We ran HSE06 on r2SCAN geometries on an In atom (bonded to 6 O; 2.62 Å from the defect) at interstitial H (charge -1; as a hydroxyl; nearest metals Zn at 2.6 Å, In at 2.6 Å, Ga at 2.6 Å, Zn at 2.6 Å and Ga at 2.7 Å) in non-crystalline In–Ga–Zn oxide with [In]:[Ga]:[Zn] = 5:1:3 (remark: such values missed their lab check, which had only other elements; a learned potential made the glass; it may ionize in a larger cell; metals trap two of the electrons, and in HSE06 such forms are almost never as stable as charge +1; includes a lasting rearrangement of the glass) and found that its indium-115 quadrupolar coupling C_Q is 169 MHz.
We ran LAK on r2SCAN geometries on an In atom (bonded to 5 O; 3.52 Å from the defect) at interstitial H (charge -1; as H on metal; nearest metals Zn at 1.6 Å, In at 2.0 Å, In at 3.3 Å, In at 3.3 Å and Zn at 3.4 Å) in non-crystalline In–Ga–Zn oxide with [In]:[Ga]:[Zn] = 5:1:6 (remark: such values missed their lab check, which had only other elements; a learned potential made the glass; usually not the lowest form at this charge) and found that its indium-115 quadrupolar coupling C_Q is 235 MHz.
When an In atom (bonded to 5 O; to 6 O without the defect; 2.36 Å from the defect) at an O vacancy holding one H (charge +1; as H on metal; the missing O was bonded to 4 In; nearest metals In at 2.1 Å, In at 2.1 Å, In at 2.4 Å, In at 2.5 Å and In at 3.5 Å) in amorphous In₂O₃ is calculated with LAK on r2SCAN geometries (remark: such values missed their lab check, which had only other elements; a learned potential made the glass; the sign means little, as η is near 1), the indium-115 quadrupolar coupling C_Q is 124 MHz.
We ran r2SCAN meta-GGA on an In atom (bonded to 5 O; 3.87 Å from the defect) at an O vacancy holding one H (charge +1; as H on metal; the missing O was bonded to 3 In; nearest metals In at 1.9 Å, In at 2.0 Å, In at 2.1 Å, In at 3.6 Å and In at 3.7 Å) in a-In-Zn-O (cation ratio In:Zn = 5:1) (remark: such values missed their lab check, which had only other elements; a learned potential made the glass; the sign means little, as η is near 1) and found that its indium-115 quadrupolar coupling C_Q is 126 MHz and its quadrupolar asymmetry parameter ηQ is 0.91.
When an In atom (bonded to 5 O; to 6 O without the defect; 2.36 Å from the defect) at an O vacancy with one H 3.1 Å away (charge -1; as H on metal; the missing O was bonded to 3 In; the metals nearest to the vacant site are In at 1.5 Å, In at 2.1 Å, In at 2.4 Å, Zn at 2.4 Å and In at 3.6 Å) in a-In-Zn-O (cation ratio In:Zn = 2:1) is calculated with LAK on r2SCAN geometries (remark: such values missed their lab check, which had only other elements; a learned potential made the glass; it may ionize in a larger cell; metals trap two of the electrons, and in HSE06 such forms are almost never as stable as charge +1; includes a lasting rearrangement of the glass), the indium-115 quadrupolar coupling C_Q is -371 MHz.
When an In atom (bonded to 5 O at 2.09 to 2.19 Å) in non-crystalline In–Ga–Zn oxide with [In]:[Ga]:[Zn] = 2:1:3 (no defects, quench #7) is calculated with r2SCAN with semicore states (remark: such values missed their lab check, which had only other elements; a learned potential made the glass), the indium-115 quadrupolar coupling C_Q is 158 MHz.
We ran HSE06 on r2SCAN geometries on an In atom (neighbours O at 2.08, 2.15, 2.16, 2.22 and 2.44 Å; H at 1.82 Å; nearest metal Ga at 3.03 Å; 1.82 Å from the defect) at an O vacancy holding one H (charge -1; as H on metal; the missing O was bonded to 3 In and 1 Ga; nearest metals In at 1.6 Å, Ga at 1.7 Å, In at 2.4 Å, In at 2.4 Å and Ga at 3.6 Å) in a-In-Ga-O (cation ratio In:Ga = 1:1) (remark: such values missed their lab check, which had only other elements; a learned potential made the glass; metals trap two of the electrons, and in HSE06 such forms are almost never as stable as charge +1) and found that its indium-115 quadrupolar coupling C_Q is -312 MHz and its quadrupolar asymmetry parameter ηQ is 0.58.
We ran r2SCAN meta-GGA on an In atom (bonded to 5 O; 3.19 Å from the defect) at an O vacancy holding one H (charge -1; as H on metal; the missing O was bonded to 1 In, 1 Ga and 2 Zn; nearest metals Ga at 1.7 Å, Zn at 1.9 Å, Zn at 1.9 Å, In at 2.6 Å and Ga at 3.2 Å) in non-crystalline In–Ga–Zn oxide with [In]:[Ga]:[Zn] = 4:2:3 (remark: such values missed their lab check, which had only other elements; a learned potential made the glass; metals trap two of the electrons, and in HSE06 such forms are almost never as stable as charge +1) and found that its indium-115 quadrupolar coupling C_Q is 255 MHz and its quadrupolar asymmetry parameter ηQ is 0.70.
We ran LAK on r2SCAN geometries on an In atom (bonded to 5 O at 2.06 to 2.32 Å) in a-In-Ga-O (cation ratio In:Ga = 3:1) (no defects, quench #6) (remark: such values missed their lab check, which had only other elements; a learned potential made the glass) and found that its indium-115 quadrupolar coupling C_Q is 132 MHz.
When an In atom (bonded to 5 O; 3.45 Å from the defect) at an O vacancy holding one H (charge +1; as H on metal; the missing O was bonded to 1 In and 3 Zn; nearest metals Zn at 1.9 Å, Zn at 2.0 Å, In at 2.3 Å, Zn at 2.6 Å and Zn at 3.4 Å) in amorphous In-Zn oxide (In:Zn = 1:2) is calculated with r2SCAN meta-GGA (remark: such values missed their lab check, which had only other elements; a learned potential made the glass), the indium-115 quadrupolar coupling C_Q is -164 MHz and the quadrupolar asymmetry parameter ηQ is 0.37.
When an In atom (bonded to 5 O; to 6 O without the defect; 2.80 Å from the defect) at interstitial H (charge +1; as a hydroxyl; nearest metals Zn at 2.5 Å, In at 2.8 Å, In at 2.9 Å, In at 2.9 Å and In at 3.0 Å) in non-crystalline In–Ga–Zn oxide with [In]:[Ga]:[Zn] = 10:1:1 is calculated with HSE06 on r2SCAN geometries (remark: such values missed their lab check, which had only other elements; a learned potential made the glass), the indium-115 quadrupolar coupling C_Q is 274 MHz.
When an In atom (bonded to 6 O; 3.90 Å from the defect) at interstitial H (charge -1; as H on metal; nearest metals Ga at 1.7 Å, In at 1.9 Å, Ga at 3.0 Å, In at 3.2 Å and In at 3.4 Å) in a-In-Ga-O (cation ratio In:Ga = 2:1) is calculated with LAK on r2SCAN geometries (remark: such values missed their lab check, which had only other elements; a learned potential made the glass; the structure isn't a minimum in HSE06; usually not the lowest form at this charge; the sign means little, as η is near 1), the indium-115 quadrupolar coupling C_Q is 89 MHz.
We ran LAK on r2SCAN geometries on an In atom (bonded to 5 O and 1 H; to 6 O without the defect; 2.28 Å from the defect) at an O vacancy with one H 3.6 Å away (charge -1; as H on metal; the missing O was bonded to 3 In; the metals nearest to the vacant site are Ga at 1.7 Å, In at 1.7 Å, In at 2.3 Å, In at 3.1 Å and In at 3.1 Å) in non-crystalline In–Ga–Zn oxide with [In]:[Ga]:[Zn] = 3:1:1 (remark: such values missed their lab check, which had only other elements; a learned potential made the glass; it may ionize in a larger cell; metals trap two of the electrons, and in HSE06 such forms are almost never as stable as charge +1) and found that its indium-115 quadrupolar coupling C_Q is -318 MHz.
When an In atom (bonded to 6 O; 3.58 Å from the defect) at an O vacancy holding one H (charge +1; as H on metal; the missing O was bonded to 2 In and 2 Zn; nearest metals Zn at 1.9 Å, In at 2.1 Å, Zn at 2.6 Å, In at 3.0 Å and In at 3.6 Å) in a-In-Zn-O (cation ratio In:Zn = 1:1) is calculated with HSE06 on r2SCAN geometries (remark: such values missed their lab check, which had only other elements; a learned potential made the glass), the indium-115 quadrupolar coupling C_Q is -245 MHz.
We ran r2SCAN meta-GGA on an In atom (bonded to 5 O; to 6 O without the defect; 2.41 Å from the defect) at an O vacancy with one H 4.3 Å away (charge +1; as H on metal; the missing O was bonded to 2 In and 1 Ga; the metals nearest to the vacant site are Ga at 1.9 Å, In at 2.4 Å, In at 2.9 Å, Zn at 3.3 Å and Zn at 4.0 Å) in low-density amorphous InGaZnO₄ (4.75 g/cm³) (remark: such values missed their lab check, which had only other elements; a learned potential made the glass) and found that its indium-115 quadrupolar coupling C_Q is 211 MHz and its quadrupolar asymmetry parameter ηQ is 0.29.
We ran HSE06 on r2SCAN geometries on an In atom (bonded to 5 O; 3.04 Å from the defect) at interstitial H (charge -1; as a hydroxyl; nearest metals Zn at 2.4 Å, In at 2.5 Å, Zn at 2.6 Å, Zn at 3.0 Å and In at 3.0 Å) in non-crystalline In–Ga–Zn oxide with [In]:[Ga]:[Zn] = 2:1:2 (remark: such values missed their lab check, which had only other elements; a learned potential made the glass; it may ionize in a larger cell; metals trap two of the electrons, and in HSE06 such forms are almost never as stable as charge +1; includes a lasting rearrangement of the glass) and found that its indium-115 quadrupolar coupling C_Q is 202 MHz.
When an In atom (bonded to 5 O; to 6 O without the defect; 3.85 Å from the defect) at interstitial H (charge +1; as a hydroxyl; nearest metals Ga at 2.3 Å, Zn at 2.5 Å, Ga at 2.7 Å, In at 2.7 Å and Ga at 3.0 Å) in non-crystalline In–Ga–Zn oxide with [In]:[Ga]:[Zn] = 3:2:1 is calculated with LAK on r2SCAN geometries (remark: such values missed their lab check, which had only other elements; a learned potential made the glass), the indium-115 quadrupolar coupling C_Q is 141 MHz.
When an In atom (neighbours O at 2.10, 2.20, 2.23, 2.24 and 2.25 Å; H at 1.96 Å; nearest metal Zn at 3.08 Å; 1.96 Å from the defect) at an O vacancy with one H 4.4 Å away (charge -1; as H on metal; the missing O was bonded to 3 In; the metals nearest to the vacant site are In at 1.5 Å, In at 2.2 Å, Ga at 2.5 Å, In at 2.7 Å and In at 3.5 Å) in non-crystalline In–Ga–Zn oxide with [In]:[Ga]:[Zn] = 3:1:2 is calculated with HSE06 on r2SCAN geometries (remark: such values missed their lab check, which had only other elements; a learned potential made the glass; it may ionize in a larger cell; metals trap two of the electrons, and in HSE06 such forms are almost never as stable as charge +1; includes a lasting rearrangement of the glass), the indium-115 quadrupolar coupling C_Q is -167 MHz and the quadrupolar asymmetry parameter ηQ is 0.37.
We ran r2SCAN meta-GGA on an In atom (bonded to 5 O; 3.95 Å from the defect) at an O vacancy holding one H (charge +1; as H on metal; the missing O was bonded to 1 In and 2 Ga; nearest metals Ga at 1.8 Å, In at 2.2 Å, Ga at 2.5 Å, Ga at 3.4 Å and Ga at 3.8 Å) in non-crystalline In–Ga–Zn oxide with [In]:[Ga]:[Zn] = 2:3:1 (remark: such values missed their lab check, which had only other elements; a learned potential made the glass) and found that its indium-115 quadrupolar coupling C_Q is -308 MHz and its quadrupolar asymmetry parameter ηQ is 0.58.
When an In atom (bonded to 6 O at 2.11 to 2.55 Å) in a-In-Zn-O (cation ratio In:Zn = 1:3) (no defects, quench #7) is calculated with r2SCAN with semicore states (remark: such values missed their lab check, which had only other elements; a learned potential made the glass), the indium-115 quadrupolar coupling C_Q is 332 MHz.
We ran LAK on r2SCAN geometries on an In atom (bonded to 6 O; 3.39 Å from the defect) at an O vacancy holding one H (charge -1; as H on metal; the missing O was bonded to 4 Ga; nearest metals Ga at 1.4 Å, Ga at 1.8 Å, Ga at 2.3 Å, Ga at 2.5 Å and Ga at 3.3 Å) in amorphous In-Ga oxide (In:Ga = 1:5) (remark: such values missed their lab check, which had only other elements; a learned potential made the glass; it may ionize in a larger cell; metals trap two of the electrons, and in HSE06 such forms are almost never as stable as charge +1) and found that its indium-115 quadrupolar coupling C_Q is -178 MHz.
We ran r2SCAN meta-GGA on an In atom (with a share of the trapped electrons; neighbours O at 2.10, 2.10, 2.44 and 2.47 Å; nearest metal Ga at 2.66 Å; 1.86 Å from the defect) at an O vacancy (charge 0; the missing O was bonded to 1 In and 2 Ga; nearest metals Ga at 1.6 Å, In at 1.9 Å, Ga at 2.4 Å, Zn at 2.8 Å and In at 3.6 Å) in non-crystalline In–Ga–Zn oxide with [In]:[Ga]:[Zn] = 1:2:1 (remark: such values missed their lab check, which had only other elements; a learned potential made the glass) and found that its indium-115 quadrupolar coupling C_Q is 338 MHz and its quadrupolar asymmetry parameter ηQ is 0.83.